Simulation summary

1. Pb2In6Ba [P4/mmm, tetragonal]: optPBE-vdW density of states within about 0.2 eV of the Fermi energy 0.441 states/eV per atom
2. Nb3Si2 [P4/mbm, tetragonal], (110) biaxial strain, ε∥ = -3%, ε⊥ = 0: LDA density of states within about 0.2 eV of the Fermi energy 0.690 states/eV per atom
3. NbIr2Co [Cmcm]: MVS density of states within about 0.2 eV of the Fermi energy 0.525 states/eV per atom
4. RhTi [P4/mmm, tetragonal]: HSE12s density of states within about 0.2 eV of the Fermi energy 0.780 states/eV per atom, mean carrier speed at the Fermi energy 5.470 10⁵ m/s
5. MoTi2Si2 [P4/mbm, tetragonal], constrained to the V2MoSi2 lattice: M11-L density of states within about 0.2 eV of the Fermi energy 0.391 states/eV per atom
6. Zr6TiSc [P-6m2, hexagonal]: PBEsol+SOC density of states within about 0.2 eV of the Fermi energy 0.847 states/eV per atom
7. V3W5 [Im-3m], -2.4% uniaxial strain along [111]: GGA-PBEsol density of states within about 0.2 eV of the Fermi energy 0.550 states/eV per atom, uniaxial tensile stress (negative in compression) -7.928 GPa
8. PdCuZn4 [C2/m]: LDA (VWN) density of states within about 0.2 eV of the Fermi energy 0.278 states/eV per atom
9. Mg5Cu [P4/mmm, tetragonal]: r²SCAN (remark: doubtful) density of states within about 0.2 eV of the Fermi energy 0.334 states/eV per atom
10. Cu4PtCo2 [Imm2, orthorhombic]: GGA-PBEsol density of states within about 0.2 eV of the Fermi energy 0.905 states/eV per atom, spin polarization around the Fermi energy -60.22 %, largest on-site spin moment 1.655 Bohr magnetons
11. hafnium nitride (HfN) [P6_3/mmc, hexagonal], -2.25% strain along the [0001] axis, no transverse cell relaxation: HISS density of states within about 0.2 eV of the Fermi energy 0.176 states/eV per atom, E_strain 12.02 meV per atom, uniaxial tensile stress (negative in compression) -15.33 GPa
12. RuSb [Pnma, orthorhombic], (010) biaxial strain, ε∥ = +2.4%, ε⊥ = 0: GGA-PBEsol density of states within about 0.2 eV of the Fermi energy 1.002 states/eV per atom, E_strain 21.77 meV per atom, mean biaxial stress (tension positive) 7.780 GPa
13. SnGa3Co4 [P4/mmm, tetragonal]: GGA-PBEsol density of states within about 0.2 eV of the Fermi energy 0.656 states/eV per atom
14. AlWTiC [P-3m1, trigonal]: optB88-vdW density of states within about 0.2 eV of the Fermi energy 0.349 states/eV per atom
15. NiCo3Mn4 [Amm2, orthorhombic], constrained to the Ti4Co3Ni lattice: HSE06 density of states within about 0.2 eV of the Fermi energy 0.163 states/eV per atom, spin polarization around the Fermi energy 31.06 %, largest on-site spin moment 3.889 Bohr magnetons
16. PbPd2 [P6_3/mmc, hexagonal], (0001)-plane biaxial strain: +2%: WC (remark: doubtful: the average over energy may be far from the value at the Fermi level itself, and can even change the other way) density of states within about 0.2 eV of the Fermi energy 0.538 states/eV per atom
17. MgEu4Sr [P4/mmm, tetragonal]: HISS density of states within about 0.2 eV of the Fermi energy 0.824 states/eV per atom, spin polarization around the Fermi energy 11.15 %, largest on-site spin moment 7.302 Bohr magnetons
18. Ni3Mo [P6_3/mmc, hexagonal]: TPSS density of states within about 0.2 eV of the Fermi energy 1.053 states/eV per atom
19. B1 cadmium telluride, uniaxial [001] strain of +1.6%: r²SCAN density of states within about 0.2 eV of the Fermi energy 0.410 states/eV per atom, mean carrier speed at the Fermi energy 5.027 10⁵ m/s, E_strain 1.435 meV per atom, uniaxial tensile stress (negative in compression) 1.107 GPa
20. B2 RuTi, uniaxial [111] strain of -0.5%: GGA-PBEsol density of states within about 0.2 eV of the Fermi energy 0.262 states/eV per atom, mean carrier speed at the Fermi energy 6.913 10⁵ m/s, E_strain 0.307 meV per atom, uniaxial tensile stress (negative in compression) -1.228 GPa
21. Ni5AlSe2 [I4/mmm]: HSE06+D3(BJ) density of states within about 0.2 eV of the Fermi energy 0.253 states/eV per atom
22. NiAgPt2Si4 [Pm, monoclinic]: LAK density of states within about 0.2 eV of the Fermi energy 0.304 states/eV per atom
23. Al2Ga3N4Sb [Cm, monoclinic], (001)-plane biaxial strain: +3%: r²SCAN density of states within about 0.2 eV of the Fermi energy 0.168 states/eV per atom
24. SnCuPd2 [Pmmn, orthorhombic]: WC density of states within about 0.2 eV of the Fermi energy 0.405 states/eV per atom